AuNb4 (Fmmm, No. 69) / DFT (LDA) / DOS within ~0.4 eV of E_F 0.939 states/eV per atom
Ge4Pb3Sn5 (Cm, No. 8) / DFT (r2SCAN) / DOS within ~0.4 eV of E_F 0.162 states/eV per atom
Ga8Ni3Pd (Pm-3m, No. 221) / WC (remark: doubtful) / DOS within ~0.4 eV of E_F 0.359 states/eV per atom
CoIrNb2 (P4/mmm, No. 123) / DFT (PBEsol) / DOS within ~0.4 eV of E_F 0.975 states/eV per atom / highest zone-center phonon frequency of the computed cell 272.6 cm⁻¹ / alloy formation enthalpy from the P4/mmm parent compounds NbIr and NbCo 7.586 meV atom⁻¹